Simulation summary

At the r2SCAN+SOC level, the (11$\bar{2}$0) facet of BaYPd$_2$Ga$_2$ (No. 164) (thickness t = 4.5 Å) (remark: doubtful: it includes the strain energy of another functional's geometry) shows a γ$_{surf}$ of 1.00 J/m2.
At the DFT (LDA) level, the (100) surface of Mo2RuNi (I4/mmm) (7.6 Å film) (remark: doubtful: it includes the strain energy of another functional's geometry) shows a γ$_{surf}$ of 3.26 J/m2.
According to mBEEF, the (10$\bar{1}$0) facet of ordered Cs$_{0.5}$K$_{0.5}$NaTe (No. 164) (thickness t = 13.9 Å) (remark: doubtful: it includes the strain energy of another functional's geometry) has a γ$_{surf}$ of 0.52 J/m2.
At the DFT (r2SCAN) level, the (11$\bar{2}$0) facet of B$_3$P$_2$As (No. 156) (thickness t = 4.9 Å) shows a γ$_{surf}$ of 1.90 J/m2.
According to r2SCAN+SOC, the (101) facet of Y$_3$Ge$_2$ (No. 127) (thickness t = 3.7 Å) (remark: doubtful: it includes the strain energy of another functional's geometry) has a γ$_{surf}$ of 1.44 J/m2.
According to TM, the (100) facet of SrRhCoAs$_2$ (No. 119) (thickness t = 3.9 Å) (remark: doubtful: it includes the strain energy of another functional's geometry) has a γ$_{surf}$ of 1.22 J/m2.
According to DFT (r2SCAN), the (10$\bar{1}$0) facet of GaAl$_2$As$_3$ (No. 186) (thickness t = 3.5 Å) has a γ$_{surf}$ of 0.58 J/m2.
At the SevenNet-0 (machine-learned potential) level, the (10$\bar{1}$0) facet of SrNi$_3$Ge$_2$ (No. 194) (thickness t = 6.9 Å) shows a γ$_{surf}$ of 1.29 J/m2.
At the MACE-MPA-0 (machine-learned potential) level, the (100) facet of Th$_2$NSbO (No. 119) (thickness t = 6.0 Å) shows a γ$_{surf}$ of 1.12 J/m2.
At the DFT (r2SCAN) level, the (110) facet of Sc$_8$C$_2$N$_3$ (No. 12) (thickness t = 16.6 Å) shows a γ$_{surf}$ of 1.71 J/m2.
At the DFT (r2SCAN) level, the (10-10) surface of KNa2 (P63/mmc) (12.7 Å film) shows a γ$_{surf}$ of 0.17 J/m2.
At the SOGGA level, the (010) facet of Y$_6$AuSe$_5$ (No. 12) (thickness t = 12.1 Å) (remark: doubtful: it includes the strain energy of another functional's geometry) shows a γ$_{surf}$ of 1.09 J/m2.
According to PET-OMat-S (machine-learned potential), the (110) surface of Ba2Sr6Ca (C2/m) (10.8 Å film) has a γ$_{surf}$ of 0.32 J/m2.
At the MEAM (force field) level, the (001) facet of PtNi$_2$ (No. 141) (thickness t = 11.0 Å) shows a γ$_{surf}$ of 2.15 J/m2.
According to MACE-MPA-0 (machine-learned potential), the (001) facet of CaMg$_4$Pd$_2$ (No. 136) (thickness t = 11.0 Å) has a γ$_{surf}$ of 0.83 J/m2.
At the DFT (r2SCAN) level, the (10-10) surface of Na3Ba3PBi2 (P-62m) (7.2 Å film) shows a γ$_{surf}$ of 0.63 J/m2.